Calculated properties

With RPBE//rev-vdW-DF2, we obtain for the dissociation of adsorbed SiCl₂N(CH₃)₂ into adsorbed SiClN(CH₃)₂ and Cl on the Ni/Si-terminated NiSi(111) surface a reaction barrier measured from the adsorbed reactant of 1.04 eV. Calculations on the surface reaction BCl₃_ads → BCl₂_ads + Cl_ads on single-crystal Mo(321) with r²SCAN+rVV10//rev-vdW-DF2 (remark: the same calculation in rev-vdW-DF2 missed its lab check; a reactant or product has no intact minimum) yield a reaction barrier measured from the adsorbed reactant of 0.02 eV and an Ea,app (from the gas-phase reactant) of -2.64 eV. Calculations on the reaction Rh(acac)(cod)* → Rh(cyclo[CH2CH2CHCHCH2CHCHCH])(acac)* + H* on Rh(111) precovered with 2.5 CH3 per nm² (1.57 nm² cell, acac: acetylacetonate, cod: 1,5-cyclooctadiene) with optB88-vdW//rev-vdW-DF2 (remark: the same calculation in rev-vdW-DF2 missed its lab check on clean surfaces' barriers; the layer rearranges into a higher form than its reference, and a lower one may exist; the search may have missed a lower arrangement of the layer) yield a reaction barrier measured from the adsorbed reactant of 1.05 eV. With r²SCAN+rVV10//rev-vdW-DF2, we obtain for the reaction Ta(NH2)* → Ta* + NH2* on N-terminated ε-TaN(10-11) (remark: the same calculation in rev-vdW-DF2 missed its lab check) a reaction barrier measured from the adsorbed reactant of 1.07 eV. Calculations on the surface reaction SiH₂_ads → SiH_ads + H_ads on single-crystal Ru(0001) with RPBE//rev-vdW-DF2 yield a reaction barrier measured from the adsorbed reactant of 0.03 eV. With RPBE//rev-vdW-DF2, we obtain for the reaction Al(N(CH3)2)2(Me-amd)* → Al(N(CH3)2)2* + Me-amd* on Al-terminated θ-CuAl2(001) (Me-amd: N,N'-dimethylacetamidinate) a reaction barrier measured from the adsorbed reactant of 0.10 eV and an Ea,app (from the gas-phase reactant) of 0.03 eV. With r²SCAN+rVV10//rev-vdW-DF2, we obtain for the dissociation of adsorbed CH₃NCH into adsorbed CH₃NC and H on the Al/Ir-terminated IrAl(110) surface (remark: the same calculation in rev-vdW-DF2 missed its lab check) a reaction barrier measured from the adsorbed reactant of 1.08 eV. Calculations on the HCl(a) → Cl(a) + H(a) dissociation step on the Al/Sc-terminated Al₃Sc(111) facet with r²SCAN+rVV10//rev-vdW-DF2 (remark: the same calculation in rev-vdW-DF2 missed its lab check; the path may rise further; probably too high; only an estimate, as no saddle converged) yield a reaction barrier measured from the adsorbed reactant of 0.00 eV and an Ea,app (from the gas-phase reactant) of -0.39 eV. Calculations on the reaction Co(CH3NC(CH3)NCH2)(Me-amd)* → Co(Me-amd)* + CH3NC(CH3)NCH2* on Al/Co-terminated CoAl(110) (Me-amd: N,N'-dimethylacetamidinate) with RPBE//rev-vdW-DF2 (remark: only an estimate, as no saddle converged) yield a reaction barrier measured from the adsorbed reactant of 0.56 eV. Calculations on the reaction Si3H8* → SiH3SiHSiH3* + H* on Si-terminated tetragonal WSi2(112) with RPBE//rev-vdW-DF2 (remark: the reactant is unbound in this method, so this means little) yield a reaction barrier measured from the adsorbed reactant of 0.42 eV. Calculations on the reaction cyclo[CH(SiH2)CHCHCHCH]* → (Cp)* + SiH2* on Ru/Si-terminated CsCl-type RuSi(110) with optB88-vdW//rev-vdW-DF2 (remark: the same calculation in rev-vdW-DF2 missed its lab check) yield a reaction barrier measured from the adsorbed reactant of 0.77 eV. With RPBE//rev-vdW-DF2, we obtain for dissociation of adsorbed CH₂NC into adsorbed CHNC and an adsorbed H atom on Ni-terminated δ-Ni₂Si(100) (axes b < a < c) a reaction barrier measured from the adsorbed reactant of 0.90 eV. Calculations on the reaction SiI3N(C(CH3)(NCH(CH3)2))(CH(CH3)2)* → SiI2N(C(CH3)(NCH(CH3)2))(CH(CH3)2)* + I* on Si-terminated NiSi2(111) with RPBE//rev-vdW-DF2 (remark: a lower, chelated state may have been missed; the barrier may be too low, as DFT didn't follow the whole path; the reactant is unbound in this method, so this means little) yield a reaction barrier measured from the adsorbed reactant of 0.55 eV. Calculations on the reaction Ti(C2H4)CpCl2* → TiCpCl2* + C2H4* on Al-terminated γ-TiAl(110) with RPBE//rev-vdW-DF2 yield a reaction barrier measured from the adsorbed reactant of 0.23 eV. With rev-vdW-DF2, we obtain for the surface reaction CH₃N(CH)CHCN(CH₃)CH₃_ads → CH₃N(CH)CHCN(CH₂)CH₃_ads + H_ads on single-crystal Co(0001) (remark: this method missed its lab check) a reaction barrier measured from the adsorbed reactant of 0.80 eV. Calculations on SiHCl₃(ads) → SiHCl₂(ads) + Cl(ads) on Si-terminated C54-phase TiSi₂(111) with RPBE//rev-vdW-DF2 (remark: an adsorbed state has a lower form, perhaps behind a barrier; a pose with a barely broken bond is lower; a lower path, on which other bonds change too, may exist; the reactant is unbound in this method, so this means little) yield a reaction barrier measured from the adsorbed reactant of 0.99 eV. With rev-vdW-DF2, we obtain for *CHC(CH)N → *CHCCH + *N on CoSi₂(111) (Si-terminated) (remark: this method missed its lab check; the surface itself rearranges; a much lower path may exist) a reaction barrier measured from the adsorbed reactant of 1.75 eV. With optB88-vdW//rev-vdW-DF2, we obtain for the reaction CNH2* → CNH* + H* on Al-terminated Al3Ti(110) (remark: the same calculation in rev-vdW-DF2 missed its lab check) a reaction barrier measured from the adsorbed reactant of 1.23 eV. Calculations on the dissociation of adsorbed CH₃NH₂ into adsorbed CH₃NH and H on the Al/Rh-terminated RhAl(110) surface with r²SCAN+rVV10//rev-vdW-DF2 (remark: the same calculation in rev-vdW-DF2 missed its lab check) yield a reaction barrier measured from the adsorbed reactant of 1.16 eV and an Ea,app (from the gas-phase reactant) of 0.01 eV. With RPBE//rev-vdW-DF2, we obtain for the reaction Mo(NH2)(CO)* → Mo(NH2)* + CO* on Mo/N-terminated β-Mo2N(001) a reaction barrier measured from the adsorbed reactant of 0.57 eV. With optB88-vdW//rev-vdW-DF2, we obtain for cyclo[CH₂CH₂CH₂CH₂CH₂CH]_ads → cyclo[CH₂CH₂CH₂CH₂CHCH]_ads + H_ads at the nickel (111) surface (remark: the same calculation in rev-vdW-DF2 missed its lab check) a reaction barrier measured from the adsorbed reactant of 0.54 eV. With rev-vdW-DF2, we obtain for the reaction CoH(PF3)4* → CoH(PF3)3* + PF3* on Co/Si-terminated CoSi(100) (remark: this method missed its lab check; only an estimate, as no saddle converged) a reaction barrier measured from the adsorbed reactant of 0.45 eV and an Ea,app (from the gas-phase reactant) of -0.26 eV.